{"compound": "elementary step acac* + N2H4* -> Hacac* + NH2NH* on the Mo(111) surface", "system": "Hacac: acetylacetone (enol), acac: acetylacetonate", "method": "harmonic transition-state theory on RPBE//rev-vdW-DF2", "log10 of the forward reaction rate per site in s⁻¹ at unit coverages and 200 °C": 6.2, "log10 of the forward reaction rate per site in s⁻¹ at unit coverages and 300 °C": 7.3, "log10 of the forward reaction rate per site in s⁻¹ at unit coverages and 400 °C": 8.1, "log₁₀(k_−1/s⁻¹), reverse step, per site with θ = 1 for each reacting adsorbate, T = 300 °C": 7.4}
{"compound": "surface reaction CH3C(CH2)CC(CH2)CH3(ads) + O(ads) → CH3C(CH)CC(CH2)CH3(ads) + OH(ads) on Ru(10-11)", "method": "harmonic transition-state theory on rev-vdW-DF2", "remark": "this method missed its lab check on barriers", "log10 of the forward reaction rate per site in s⁻¹ at unit coverages and 200 °C": 2.0, "log10 of the forward reaction rate per site in s⁻¹ at unit coverages and 300 °C": 4.0, "log10 of the forward reaction rate per site in s⁻¹ at unit coverages and 400 °C": 5.4, "log₁₀(k_−1/s⁻¹), reverse step, per site with θ = 1 for each reacting adsorbate, T = 300 °C": 4.8}
{"compound": "elementary step cyclo-C5* → CCCCC* on the Rh(111) surface", "system": "ring-C5: a ring of bare carbon atoms", "method": "harmonic transition-state theory on optB88-vdW//rev-vdW-DF2", "remark": "the same calculation in rev-vdW-DF2 missed its lab check on barriers", "log10 of the forward rate constant in s⁻¹ at 200 °C": 10.7, "log10 of the forward rate constant in s⁻¹ at 300 °C": 11.2, "log10 of the forward rate constant in s⁻¹ at 400 °C": 11.5, "decadic logarithm of the backward rate coefficient in s⁻¹ at 300 °C": -5.4}